Within r²SCAN, FeCo2 in I4/mmm is found to have a Co–Co nearest-neighbor distance of 2.42 Å and a Fe–Fe nearest-neighbor distance of 2.50 Å.